DFT results

When Mg<sub>2</sub>HfZr<sub>7</sub>Zn<sub>2</sub> intermetallic in I4mm is calculated with vdW-DF2, the volume is 22.8 Å³/atom.
We ran SCAN on Nb<sub>2</sub>Si<sub>3</sub>C<sub>5</sub> in P3m1 and found that its density of states within about 0.2 eV of the Fermi level is 0.345 states/eV per atom.